Calculated properties

Compound & Symmetry & Case & Method & Remark & Theoretical band gap [eV] \\
\hline
Cr$_2$Ir & Cmcm & +1.12% shear strain between [100] and [010] & HISS & doubtful: the cell isn't fully relaxed & 0.00 \\
strontium hexafluoroplumbate & R$\bar{3}$ & - & GLLB-SC & - & 5.96 \\